AuMnSi (F4̄3m, #216) was studied in DFT-PBE (remark: without LO-TO splitting), where its top optical phonon equals 224 cm-1.

Within DFT-PBEsol, NbZrO4 (P-4m2) is found to have a density of 6.473 g/cm³, a lattice constant a of 3.550 Å and a lattice constant c of 5.051 Å.